{"compound": "H-terminated Ge(110) except at the reaction site", "system": "reaction SiH2Cl* + H* → SiH2* + HCl(g) (elimination from an adsorbed fragment; the group's Cl leaves with the other site's H) at two bonded surface atoms (Ge-SiH2Cl and Ge-H), 1.36 nm² cell", "method": "RPBE//r²SCAN+rVV10", "remark": "not checked against measurements", "forward reaction barrier, Ea,fwd [eV]": 1.95}
{"compound": "single Pt atom on freestanding 1H-phase WSe2 monolayer with two Se vacancies on opposite faces at nearest sites", "system": "where it lands, in a periodic sheet of 79 atoms", "method": "r²SCAN+rVV10", "highest occupied eigenvalue aligned to the electrostatic vacuum potential on the atom's side [eV]": -5.27, "lowest unoccupied level relative to vacuum on the atom side [eV]": -3.93}
{"compound": "ZnO (P63mc) with In on 6.25% of the Zn sites (2.6×10²¹ cm⁻³)", "system": "periodic array of neutral dopants, at the undoped r2SCAN lattice, no spin-orbit coupling", "method": "TASK on r²SCAN geometries", "remark": "not checked against measurements", "ΔE_VBM (doped minus undoped, host cores aligned) [eV]": -0.016, "band-unfolding weight of the VBM state [%]": 87, "In character at the top of the valence band [%]": 0.2, "doping-induced conduction band edge shift (aligned at the host cores) [eV]": -0.432, "spectral weight retained by the conduction band edge [%]": 95, "In-projected weight of the conduction-band edge [%]": 12}
{"compound": "amorphous hydrogenated silicon carbide (a-SiC:H) containing 42 at.% hydrogen (Si40C44H60 model)", "system": "reaction Si-CH3 + HF → Si-F + CH4 of one molecule with one Si-CH3 bond, at one 1.88 Å bond picked as typical, with the attacked Si bonded to 1 H and 3 C, and the leaving C to 3 H and 1 Si at angles of 109°, 111° and 115° to the bond", "method": "r²SCAN+rVV10", "remark": "barely checked against measurements; the glass is a bond-switching model; probably about 0.2 eV too low, to judge by coupled cluster on molecules", "transition-state energy relative to the gas-phase molecule and pristine glass [eV]": 1.46, "activation energy relative to the molecule's lowest-energy state next to the bond [eV]": 1.34}
{"compound": "H–N bond cleavage in adsorbed NH on Rh(211), leaving H* and N*", "method": "harmonic transition-state theory on optB88-vdW//rev-vdW-DF2", "remark": "the same calculation in rev-vdW-DF2 missed its lab check on barriers", "log10 of the rate constant of the forward reaction in s⁻¹ at 200 °C": 2.9, "log10 of the rate constant of the forward reaction in s⁻¹ at 300 °C": 4.7, "log10 of the rate constant of the forward reaction in s⁻¹ at 400 °C": 6.0, "log10 of the reverse rate constant in s⁻¹ at 300 °C, per site at unit coverages": 2.7}
{"compound": "the gas-phase dissociation InH2(NHtBu) → InH2 + NHtBu", "method": "PBE0-D3(BJ)//ωB97X-D3(BJ)", "remark": "not checked against measurements", "bond dissociation energy D_0 [eV]": 2.88}
{"compound": "RhAl", "space_group": "No. 221", "system": "0.2 at.% excess Rh", "method": "PBEsol + dilute-defect thermodynamics", "remark": "the same calculation in r2SCAN missed its lab check on diffusion in compounds; a lower path may exist", "Ea = E_f + Em for diffusion by the Al interstitial mechanism at 300 °C, effective value [eV]": 9.03}
{"compound": "chlorinated monoclinic HfO2(-111), with 2.3 terminal Cl and 6.9 bridging Cl per nm²", "system": "etch step *HfCl3 + HCl(g) → *HfCl3-Cl + H (on 1 O) (HCl splitting its H-Cl bond), 1.31 nm² cell", "method": "RPBE//r²SCAN+rVV10", "remark": "not checked against measurements; includes the strain of a crowded layer", "intrinsic barrier from the adsorbed state [eV]": 1.89, "transition-state energy relative to the separated reactants [eV]": 1.92, "barrier height for the reverse reaction [eV]": 0.30, "maximum energy climb along the reaction path, from any state to a later one [eV]": 1.92}
{"compound": "the reaction CC(O)CC(C)O* → CC(C)O* + CCO* on Mo(321)", "method": "RPBE//rev-vdW-DF2", "remark": "not checked against measurements", "reaction energy E_rxn, non-interacting separate adsorbates [eV]": -0.25}
{"compound": "Cl-covered α-cristobalite SiO2(101) (Cl coverage 4.9 nm⁻²)", "system": "reaction Cl* + BuSH → SBu* + HCl (BuSH = butanethiol), 1.63 nm² cell, gas at 10 Pa", "method": "transition-state theory on optB88-vdW//r²SCAN+rVV10", "remark": "not checked against measurements", "Ea for desorption of the gaseous product (Arrhenius, 250 °C) [eV]": 0.30, "log10 of the desorption rate constant of the gaseous product in s⁻¹ at 250 °C": 12.0}
{"compound": "bare anatase TiO2(001)", "method": "r²SCAN+rVV10", "remark": "the real surface's reconstruction is left out; a thin slab's edges, which may be those of its other face", "energy of the top of the valence band relative to the vacuum level [eV]": -6.82, "E_CBM − E_vac [eV]": -4.43}
{"compound": "TaB2", "space_group": "No. 191", "system": "Co diffusing by the vacancy mechanism, on Ta's site, paired with a vacancy of Ta", "method": "RPBE on r²SCAN geometries", "remark": "not checked against measurements", "solute–vacancy binding energy (positive = attractive) [eV]": -0.25}